- Al3GaPt2PbO11 (space group P63mc), (10-11) face: r²SCAN (remark: may be polar) surface energy per unit area 1.74 J m⁻²
- Nb3MnSe6 (space group P6322): r²SCAN net magnetization 0.43 μB per atom
- TiHf2O6 (space group P42/mnm), temperature: 300: HSE06 κ_L along the highest-κ_L direction (BTE, HSE06, 300 K) 8.07 W m-1 K-1, mean phonon thermal conductivity κ_ph at 300 K for isotopically pure material (Boltzmann transport, HSE06) 7.46 W m-1 K-1, proportion of heat-carrying phonon scattering due to 4-phonon interactions at 300 K (Peierls-Boltzmann equation, HSE06 hybrid functional) 11.3 %, phonon mean free path at 50% cumulative lattice thermal conductivity at 300 K (BTE, HSE06) 20.7 nm, a-axis lattice thermal conductivity at 300 K (BTE, HSE06) 7.08 W m-1 K-1, lattice contribution to the thermal conductivity along b at 300 K (Boltzmann transport, HSE06 hybrid functional) 7.08 W m-1 K-1
- V2HfPbO8 (space group P-1): r²SCAN crystallographic density D_x 6.92 g/cc, energy above the convex hull of competing phases 45 meV/atom, energy of cohesion 6.09 eV atom⁻¹
- Tl3AsS3 (space group R3m), (0001) face: r2SCAN+rVV10 surface energy per unit area 0.32 J m⁻²
- Co3Mn10N13 (space group R3m): r²SCAN ΔH_f -0.41 eV atom⁻¹
- BiThNSe2 (space group P4/nmm), temperature: 600, bands: hse06, carriers: electrons, doping: 19: AMSET without the carriers' screening of phonons (r2SCAN's bands fitted to HSE06's, with spin-orbit coupling) n-type Seebeck coefficient S (10¹⁹ cm⁻³, 600 K, AMSET) -281 μV/K, (S²σ)_max (n-type, T = 600 K, AMSET) 19.1 μW/(cm K²), n-type PF_max at 600 K (AMSET, best axis) 28.7 μW/(cm K²), n-type power factor anisotropy at 600 K (AMSET, best-axis peak over worst-axis value at the same doping) 1000, ZT at optimal n-type doping (T = 600 K, assumed κ_L) 0.77
- CrBeLuO4 (space group Pnma): r²SCAN maximum local magnetic moment 2.42 μB, magnetization 0.00 T, energetic preference for ferromagnetism over the lowest-lying alternative ordering -2 meV per magnetic atom
- ordered Hf2W0.5Mo0.5Te2 (space group Cmmm), (0 1 0) face: r2SCAN+rVV10 workfunction 3.92 eV
- Sr2CeO4 (space group Pbam): r²SCAN crystallographic density D_x 5.51 g/cc, energy above the convex hull of competing phases -36 meV/atom, energy of cohesion 6.04 eV atom⁻¹
- Cd3Si6As8 (space group P4332): r2SCAN+rVV10 bulk elastic modulus 56 GPa
- Cu2Nd14P6S7 (space group Pmmm): r²SCAN (remark: 4f moments left out) net magnetization 0.00 μB per atom